First-principles data

| Crystal | Symmetry | Method | Result |
|---|---|---|---|
| tetragonal K₂BaYF₈ | I4̄m2 | r2SCAN | Vzz at the Ba nucleus -4.38 ×10²¹ V/m²; (Vxx − Vyy)/Vzz at the Ba site 0.00; absolute value of the nuclear quadrupole coupling constant of barium 25.0 MHz; highest NQR transition frequency for Ba 12.5 MHz; Vzz at the Y nucleus 1.08 ×10²¹ V/m²; (Vxx − Vyy)/Vzz at the Y site 0.00 |
| rhombohedral Na₃Tl₃CoO₈ | R3̄m | r2SCAN | Vzz at the Co nucleus 12.7 ×10²¹ V/m²; (Vxx − Vyy)/Vzz at the Co site 0.00; absolute value of the nuclear quadrupole coupling constant of cobalt 129 MHz; highest NQR transition frequency for Co 27.6 MHz |
| tetragonal Ca₂Rh₅ZnB₂ | P4/mbm | r2SCAN | Vzz at the Ca nucleus 5.26 ×10²¹ V/m²; (Vxx − Vyy)/Vzz at the Ca site 0.40; absolute value of the nuclear quadrupole coupling constant of calcium 5.19 MHz; highest NQR transition frequency for Ca 1.09 MHz; Vzz at the Zn nucleus 0.88 ×10²¹ V/m²; (Vxx − Vyy)/Vzz at the Zn site 0.00 |
| orthorhombic Sr₂YAlTe₅ | Cmc2₁ | r2SCAN+rVV10 | Vzz at the Y nucleus -1.12 ×10²¹ V/m²; (Vxx − Vyy)/Vzz at the Y site 0.49; Vzz at the Al nucleus -1.29 ×10²¹ V/m²; (Vxx − Vyy)/Vzz at the Al site 0.49; absolute value of the nuclear quadrupole coupling constant of aluminum 4.57 MHz; highest NQR transition frequency for Al 1.31 MHz |
| tetragonal ZrInGa₂ | P4/mmm | r2SCAN | Vzz at the Zr nucleus -1.99 ×10²¹ V/m²; (Vxx − Vyy)/Vzz at the Zr site 0.00; absolute value of the nuclear quadrupole coupling constant of zirconium 8.48 MHz; highest NQR transition frequency for Zr 2.54 MHz; Vzz at the In nucleus 11.1 ×10²¹ V/m²; (Vxx − Vyy)/Vzz at the In site 0.00 |
| monoclinic KCrAs₂OSe₆ | C2 | r2SCAN+rVV10 | Vzz at the O nucleus 13.8 ×10²¹ V/m²; (Vxx − Vyy)/Vzz at the O site 0.68; absolute value of the nuclear quadrupole coupling constant of oxygen 8.54 MHz; highest NQR transition frequency for O 2.38 MHz |
| LaScNi4 | F-43m | r2SCAN | Vzz at the La nucleus 0.00 ×10²¹ V/m²; Vzz at the Sc nucleus 0.00 ×10²¹ V/m²; Vzz at the Ni nucleus -3.58 ×10²¹ V/m²; (Vxx − Vyy)/Vzz at the Ni site 0.00; absolute value of the nuclear quadrupole coupling constant of nickel 14.0 MHz; highest NQR transition frequency for Ni 7.01 MHz |
| tetragonal ordered Hg₀.₅Cd₀.₅Se | P4̄m2 | r2SCAN+rVV10 | Vzz at the Cd nucleus 0.50 ×10²¹ V/m²; (Vxx − Vyy)/Vzz at the Cd site 0.00; Vzz at the Se nucleus 5.55 ×10²¹ V/m²; (Vxx − Vyy)/Vzz at the Se site 0.97 |
| trigonal NaTlWF₆ | P3̄1c | r2SCAN+U | Vzz at the Na nucleus 0.38 ×10²¹ V/m²; (Vxx − Vyy)/Vzz at the Na site 0.00; absolute value of the nuclear quadrupole coupling constant of sodium 0.964 MHz; highest NQR transition frequency for Na 0.482 MHz; Vzz at the Tl nucleus -4.40 ×10²¹ V/m²; (Vxx − Vyy)/Vzz at the Tl site 0.00 |
| monoclinic SrLaAuSe₃ | P2₁/m | r2SCAN+rVV10 | Vzz at the Sr nucleus 3.39 ×10²¹ V/m²; (Vxx − Vyy)/Vzz at the Sr site 0.63; absolute value of the nuclear quadrupole coupling constant of strontium 25.0 MHz; highest NQR transition frequency for Sr 4.03 MHz; Vzz at the La nucleus -1.07 ×10²¹ V/m²; (Vxx − Vyy)/Vzz at the La site 0.72 |
| monoclinic Zr₄CoNiBi₂ | Pm | r2SCAN | Vzz at the Co nucleus -4.84 ×10²¹ V/m²; (Vxx − Vyy)/Vzz at the Co site 0.06; absolute value of the nuclear quadrupole coupling constant of cobalt 49.2 MHz; highest NQR transition frequency for Co 10.5 MHz; Vzz at the Ni nucleus -4.41 ×10²¹ V/m²; (Vxx − Vyy)/Vzz at the Ni site 0.10 |
| tetragonal LuBiV₂O₈ | I4̄m2 | r2SCAN | Vzz at the Lu nucleus 6.99 ×10²¹ V/m²; (Vxx − Vyy)/Vzz at the Lu site 0.00; absolute value of the nuclear quadrupole coupling constant of lutetium 590 MHz; highest NQR transition frequency for Lu 126 MHz; Vzz at the Bi nucleus 13.2 ×10²¹ V/m²; (Vxx − Vyy)/Vzz at the Bi site 0.00 |
| Zr3CuC | Cmcm | r2SCAN | Vzz at the Cu nucleus -3.48 ×10²¹ V/m²; (Vxx − Vyy)/Vzz at the Cu site 0.75; absolute value of the nuclear quadrupole coupling constant of copper 18.5 MHz; highest NQR transition frequency for Cu 10.1 MHz; Vzz at the C nucleus 0.40 ×10²¹ V/m²; (Vxx − Vyy)/Vzz at the C site 0.40 |
| HfVTe4 | P2/m | r2SCAN+rVV10 | Vzz at the Hf nucleus -12.1 ×10²¹ V/m²; (Vxx − Vyy)/Vzz at the Hf site 0.37; absolute value of the nuclear quadrupole coupling constant of hafnium 985 MHz; highest NQR transition frequency for Hf 208 MHz; Vzz at the V nucleus 3.45 ×10²¹ V/m²; (Vxx − Vyy)/Vzz at the V site 0.99 |
| triclinic CoCm₂(SO₄)₂(TeO₃)₂ | P1̄ | r2SCAN+U | Vzz at the S nucleus 2.01 ×10²¹ V/m²; (Vxx − Vyy)/Vzz at the S site 0.61; absolute value of the nuclear quadrupole coupling constant of sulfur 3.37 MHz; highest NQR transition frequency for S 1.79 MHz |
| La7Co2Bi3 | Cmmm | r2SCAN+rVV10 | Vzz at the Co nucleus -7.68 ×10²¹ V/m²; (Vxx − Vyy)/Vzz at the Co site 0.58; absolute value of the nuclear quadrupole coupling constant of cobalt 78.0 MHz; highest NQR transition frequency for Co 16.1 MHz |
| GeI2 | R-3m | r2SCAN+rVV10 | Vzz at the Ge nucleus 0.36 ×10²¹ V/m²; (Vxx − Vyy)/Vzz at the Ge site 0.00; absolute value of the nuclear quadrupole coupling constant of germanium 1.69 MHz; highest NQR transition frequency for Ge 0.282 MHz; Vzz at the I nucleus 1.43 ×10²¹ V/m²; (Vxx − Vyy)/Vzz at the I site 0.00 |
| tetragonal IrPtZnAl | P4mm | r2SCAN | Vzz at the Zn nucleus 0.74 ×10²¹ V/m²; (Vxx − Vyy)/Vzz at the Zn site 0.00; absolute value of the nuclear quadrupole coupling constant of zinc 2.19 MHz; highest NQR transition frequency for Zn 0.658 MHz; Vzz at the Al nucleus 0.22 ×10²¹ V/m²; (Vxx − Vyy)/Vzz at the Al site 0.00 |
| trigonal BaPb₂Cl₆ | P3̄1m | r2SCAN+rVV10 | Vzz at the Ba nucleus 2.81 ×10²¹ V/m²; (Vxx − Vyy)/Vzz at the Ba site 0.00; absolute value of the nuclear quadrupole coupling constant of barium 16.0 MHz; highest NQR transition frequency for Ba 8.02 MHz; Vzz at the Pb nucleus 3.66 ×10²¹ V/m²; (Vxx − Vyy)/Vzz at the Pb site 0.00 |
| tetragonal Ba₈PdBi₅ | I4̄ | r2SCAN+rVV10 | Vzz at the Pd nucleus -2.10 ×10²¹ V/m²; (Vxx − Vyy)/Vzz at the Pd site 0.00; absolute value of the nuclear quadrupole coupling constant of palladium 33.5 MHz; highest NQR transition frequency for Pd 10.1 MHz |
| tetragonal CoFeAlO₄ | P4₁ | r2SCAN+U | Vzz at the Co nucleus 10.5 ×10²¹ V/m²; (Vxx − Vyy)/Vzz at the Co site 0.62; absolute value of the nuclear quadrupole coupling constant of cobalt 107 MHz; highest NQR transition frequency for Co 21.9 MHz; Vzz at the Fe nucleus 2.76 ×10²¹ V/m²; (Vxx − Vyy)/Vzz at the Fe site 0.42 |
| orthorhombic LiLu(CN₂)₂ | Pbcn | r2SCAN | Vzz at the Li nucleus -0.027 ×10²¹ V/m²; (Vxx − Vyy)/Vzz at the Li site 0.31; absolute value of the nuclear quadrupole coupling constant of lithium 0.027 MHz; highest NQR transition frequency for Li 0.014 MHz; Vzz at the Lu nucleus 9.27 ×10²¹ V/m²; (Vxx − Vyy)/Vzz at the Lu site 0.16 |
| orthorhombic CaNb₃O₆ | Immm | r2SCAN | Vzz at the Ca nucleus 3.22 ×10²¹ V/m²; (Vxx − Vyy)/Vzz at the Ca site 0.63; absolute value of the nuclear quadrupole coupling constant of calcium 3.17 MHz; highest NQR transition frequency for Ca 0.652 MHz |
| monoclinic LiCaGaP₂ | C2/m | r2SCAN | Vzz at the Li nucleus -0.065 ×10²¹ V/m²; (Vxx − Vyy)/Vzz at the Li site 0.12; absolute value of the nuclear quadrupole coupling constant of lithium 0.063 MHz; highest NQR transition frequency for Li 0.031 MHz; Vzz at the Ca nucleus 3.06 ×10²¹ V/m²; (Vxx − Vyy)/Vzz at the Ca site 0.24 |